[B2GP-PLYP-D3(BJ)//ωB97X-D3(BJ)] Cl⁻ production by DEA to gas-phase CFCl₃ with CFCl₂ as the neutral fragment (remark: not checked against measurements): minimum energy thermochemically required for the reaction at 0 K = -0.43 eV